First-principles data

LDA predicts that the (110) face of rock salt BaS (4.4 Å thick) has a mean nearest-neighbor separation of 2.914 angstrom, a film thickness measured between the outermost atomic centers of 1.947 angstrom and a shortest interatomic distance d_min of 2.914 angstrom.

GGA-PBE predicts that the (110) face of SrHg (Pm-3m, #221) (8.5 Å thick) has a mean nearest-neighbor separation of 3.414 angstrom, a film thickness measured between the outermost atomic centers of 5.653 angstrom and a shortest interatomic distance d_min of 3.364 angstrom.

LDA predicts that the (111) face of Li3Sb (Pm-3m, #221) (7.1 Å thick) has a mean nearest-neighbor separation of 2.825 angstrom, a film thickness measured between the outermost atomic centers of 4.605 angstrom and a shortest interatomic distance d_min of 2.810 angstrom.

GGA-PBEsol predicts that the (110) face of YSc2N3 (I4/mmm, #139) (9.3 Å thick) has a mean nearest-neighbor separation of 2.205 angstrom, a film thickness measured between the outermost atomic centers of 7.131 angstrom and a shortest interatomic distance d_min of 2.142 angstrom.

LDA gives the (010) face of ordered Cd0.2Hg0.4Zn0.4Te (Cm, #8) (4.4 Å thick) a mean nearest-neighbor separation of 2.605 angstrom, a film thickness measured between the outermost atomic centers of 3.160 angstrom and a shortest interatomic distance d_min of 2.523 angstrom.

GGA-PBE gives the (10-10) face of LiGaGe-type LiZnSb (3.9 Å thick) a mean nearest-neighbor separation of 2.598 angstrom, a film thickness measured between the outermost atomic centers of 3.577 angstrom and a shortest interatomic distance d_min of 2.543 angstrom.

GGA-PBEsol predicts that the (10-10) face of cinnabar-type HgSe (P3_121, #152) (13.5 Å thick) has a mean nearest-neighbor separation of 2.523 angstrom, a film thickness measured between the outermost atomic centers of 12.70 angstrom and a shortest interatomic distance d_min of 2.503 angstrom.

PBE+D3(BJ) predicts that an atomically thin sheet of WSSe (Cm, #8) (1-layer) has a mean nearest-neighbor separation of 2.451 angstrom, a distance between the outermost atomic planes of 3.410 angstrom, a lattice parameter a of 3.223 angstrom and a b of 5.573 angstrom.

r²SCAN predicts that the (010) surface of Al4PAs3 (Cm) (4.0 Å film) has a mean nearest-neighbor separation of 2.342 angstrom, a film thickness measured between the outermost atomic centers of 2.552 angstrom and a shortest interatomic distance d_min of 2.287 angstrom.

r²SCAN gives the (010) face of orthorhombic CaCl2 (Pnnm, #58) (16.0 Å thick) a mean nearest-neighbor separation of 2.714 angstrom, a film thickness measured between the outermost atomic centers of 15.51 angstrom and a shortest interatomic distance d_min of 2.657 angstrom.

GGA-PBEsol gives the (11-20) face of ordered In0.4Ga0.4Al0.2As (R3m, #160) (6.2 Å thick) a mean nearest-neighbor separation of 2.500 angstrom, a film thickness measured between the outermost atomic centers of 4.892 angstrom and a shortest interatomic distance d_min of 2.425 angstrom.

GGA-PBEsol gives the (0001) face of rhombohedral Bi (R-3m, #166) (11.6 Å thick) a mean nearest-neighbor separation of 3.067 angstrom, a film thickness measured between the outermost atomic centers of 9.463 angstrom and a shortest interatomic distance d_min of 3.065 angstrom.

GGA-PBEsol predicts that the (010) face of PtPdGe2 (P2_1/m, #11) (5.5 Å thick) has a mean nearest-neighbor separation of 2.457 angstrom, a film thickness measured between the outermost atomic centers of 3.601 angstrom and a shortest interatomic distance d_min of 2.435 angstrom.

GGA-PBE gives the (010) face of ZrTiNbN3 (Imm2, #44) (6.6 Å thick) a mean nearest-neighbor separation of 2.127 angstrom, a film thickness measured between the outermost atomic centers of 4.633 angstrom and a shortest interatomic distance d_min of 2.021 angstrom.

GGA-PBEsol gives the (10-10) face of wurtzite CdSe (3.7 Å thick) a mean nearest-neighbor separation of 2.568 angstrom, a film thickness measured between the outermost atomic centers of 1.907 angstrom and a shortest interatomic distance d_min of 2.568 angstrom.

GGA-PBEsol gives the (001) surface of CoCu5 (P2/m) (12.4 Å film) a mean nearest-neighbor separation of 2.473 angstrom, a film thickness measured between the outermost atomic centers of 10.24 angstrom and a shortest interatomic distance d_min of 2.473 angstrom.